Calculated properties

Formula	Symmetry	Functional	Result
ZnPtF$_6$ (zinc platinum fluoride)	R$\bar{3}$	a fit to the RPA's screening (on r2SCAN's bands)	inverse range of the screening 1.40 Å⁻¹
CaB$_2$C$_6$	Amm2	DFT-r2SCAN	electronic permittivity by r2SCAN 10.94
α-Cu$_2$V$_2$O$_7$	-	DFT-r2SCAN	net moment 0.00 μB per atom
Zr$_3$RhO (zirconium rhodium oxide)	Cmcm	r2SCAN+rVV10	bulk modulus 171 GPa